Formula; Case; Functional; Remark; Thermochemical reaction threshold ΔE(0 K) [eV]
dissociative electron ionisation of an isolated C5F10O molecule into (CF3)2CFCO⁺, neutral CF3 and 2 outgoing electrons; parent molecule: perfluoro(3-methyl-2-butanone); B2GP-PLYP-D3(BJ)//ωB97X-D3(BJ); this method's mean absolute error is over its lab check's limit; 11.78
gas-phase dissociative ionization e⁻ + InCl3(NHMe2) → InCl2(NHMe2) + Cl⁺ + 2 e⁻; -; r²SCAN-D4//ωB97X-D3(BJ); not checked against measurements; 17.01
gas-phase dissociative electron attachment e⁻ + MeCN → CH2CN⁻ + H; parent molecule: acetonitrile; B2GP-PLYP-D3(BJ)//ωB97X-D3(BJ); not checked against measurements; 2.52
the gas-phase dissociative ionization e⁻ + GeF(NH2)2 → GeF(NH2) + NH2⁺ + 2 e⁻; -; ωB97M-V//ωB97X-D3(BJ); not checked against measurements; 12.41
gas-phase dissociative ionization e⁻ + AlMeCl2 → AlCl2⁺ + CH3 + 2 e⁻; -; B2GP-PLYP-D3(BJ)//ωB97X-D3(BJ); not checked against measurements; 11.31
gas-phase DI channel e⁻ + GeF2Br2 → 2e⁻ + GeF2Br⁺ + Br; -; ωB97M-V//ωB97X-D3(BJ); not checked against measurements; 12.36
gas-phase dissociative ionization e⁻ + SbH2(NHMe) → SbH(NHMe)⁺ + H + 2 e⁻; -; B2GP-PLYP-D3(BJ)//ωB97X-D3(BJ); not checked against measurements; 9.46
dissociative ionization of gaseous Zn(SiH3) to Zn + SiH3⁺ + 2 e⁻ by electron impact; -; PBE0-D3(BJ)//ωB97X-D3(BJ); not checked against measurements; 8.90
the gas-phase dissociative electron attachment e⁻ + PO(OMe) → PO⁻ + OCH3; -; B2GP-PLYP-D3(BJ)//ωB97X-D3(BJ); not checked against measurements; 3.20
gas-phase ion-pair formation e⁻ + TiCpMe3 → TiCpMe2⁺ + CH3⁻ + e⁻; -; ωB97M-V//ωB97X-D3(BJ); not checked against measurements; 9.00
GaI2 + F⁺ + 2e⁻ channel in the electron ionization of gas-phase GaFI2; -; B2GP-PLYP-D3(BJ)//ωB97X-D3(BJ); not checked against measurements; 22.40
gas-phase dissociative ionization e⁻ + SiMe2(OSiMe3)2 → SiMe2(OSiMe3)⁺ + OSiMe3 + 2 e⁻; parent molecule: octamethyltrisiloxane; r²SCAN-D4//ωB97X-D3(BJ); not checked against measurements; 11.59
reaction ReO3(NH2)(g) + e⁻ → ReO3(g) + NH2⁺(g) + 2e⁻; -; PBE0-D3(BJ)//ωB97X-D3(BJ); not checked against measurements; 15.11
SF4 + Cl⁺ + 2e⁻ channel in the electron ionization of gas-phase SF4Cl; -; r²SCAN-D4//ωB97X-D3(BJ); not checked against measurements; 13.62
the gas-phase dissociative ionization e⁻ + P(OEt)2 → P(OEt) + OEt⁺ (rearranged) + 2 e⁻; -; ωB97M-V//ωB97X-D3(BJ); not checked against measurements; 9.87
the gas-phase ion-pair formation e⁻ + MoCpMe(CO)3 → MoMe(CO)3⁺ + Cp⁻ + e⁻; -; r²SCAN-D4//ωB97X-D3(BJ); not checked against measurements; 9.62
the gas-phase ion-pair formation e⁻ + RhCp(C2H4)2 → Rh(C2H4)2⁺ + Cp⁻ + e⁻; -; r²SCAN-D4//ωB97X-D3(BJ); "not checked against measurements; a ground state's spin is unsure"; 8.55
gas-phase ion-pair formation e⁻ + Hf(NEtMe) → Hf⁺ + NEtMe⁻ + e⁻; -; ωB97M-V//ωB97X-D3(BJ); "not checked against measurements; spin-contaminated; an atom's spin-orbit lowering may be too small"; 9.72
gas-phase dissociative electron attachment e⁻ + GaMe2(hfac) → GaMe(hfac)⁻ + CH3; hfac: hexafluoroacetylacetonato; r²SCAN-D4//ωB97X-D3(BJ); "not checked against measurements; a ground state's spin is unsure"; 1.00
the gas-phase dissociative ionization e⁻ + Rh(MeCp)(C2H4)2 → Rh(C2H4)2 + MeCp⁺ + 2 e⁻; -; B2GP-PLYP-D3(BJ)//ωB97X-D3(BJ); "not checked against measurements; a ground state's spin is unsure"; 11.71
gas-phase DEA reaction GeOF2 + e⁻ → GeOF⁻ + F; -; CCSD(T)//ωB97X-D3(BJ); not checked against measurements; 1.25
gas-phase ion-pair formation e⁻ + Nb(OEt)4 → Nb(OEt)3⁺ + OEt⁻ + e⁻; -; ωB97M-V//ωB97X-D3(BJ); not checked against measurements; 7.83
gas-phase ion-pair formation e⁻ + Mo(NtBu)2(OH) → Mo(NtBu)(OH)⁻ + NtBu⁺ (rearranged) + e⁻; -; B2GP-PLYP-D3(BJ)//ωB97X-D3(BJ); "not checked against measurements; spin-contaminated"; 9.98
gas-phase DEA reaction InHI + e⁻ → InH⁻ + I; -; CCSD(T)//ωB97X-D3(BJ); not checked against measurements; 1.21
the gas-phase dissociative ionization e⁻ + SiH2(NH2)2 → SiH(NH2)2 + H⁺ + 2 e⁻; -; B2GP-PLYP-D3(BJ)//ωB97X-D3(BJ); not checked against measurements; 17.45
gas-phase ion-pair formation e⁻ + BH2Et → BH2⁻ + C2H5⁺ + e⁻; -; B2GP-PLYP-D3(BJ)//ωB97X-D3(BJ); "not checked against measurements; a ground state's spin is unsure"; 12.19
gas-phase dissociative ionization e⁻ + Cp → C5H4 (SMILES [C]1C=CC=C1) + H⁺ + 2 e⁻; parent molecule: cyclopentadienyl radical; PBE0-D3(BJ)//ωB97X-D3(BJ); not checked against measurements; 18.34
Cl⁺ + Rh + 2e⁻ channel in the electron ionization of gas-phase RhCl; -; ωB97M-V//ωB97X-D3(BJ); "not checked against measurements; a ground state's spin is unsure; an atom's spin-orbit lowering may be too small"; 16.72
the gas-phase dissociative ionization e⁻ + HNCO → HNC + O⁺ + 2 e⁻; parent molecule: isocyanic acid; B2GP-PLYP-D3(BJ)//ωB97X-D3(BJ); this method's mean absolute error is over its lab check's limit; 19.43
gas-phase ion-pair formation e⁻ + PhNO2 → C6H4NO2⁺ (SMILES O=[N+]([O-])c1[c]cccc1) (rearranged) + H⁻ + e⁻; parent molecule: nitrobenzene; PBE0-D3(BJ)//ωB97X-D3(BJ); not checked against measurements; 11.73
gas-phase ion-pair formation e⁻ + TiCl2(NMe2) → TiCl(NMe2)⁺ + Cl⁻ + e⁻; -; CCSD(T)//ωB97X-D3(BJ); not checked against measurements; 8.17
gas-phase ion-pair dissociation e⁻ + RuH(CO)2 → Ru(CO)2⁺ + H⁻ + e⁻; -; ωB97M-V//ωB97X-D3(BJ); not checked against measurements; 9.26